formula	space group	method	remark	hole mass (harmonic mean over directions) [m_e]
CaAl2Ge2O8	P-3	SCAN	doubtful	5.162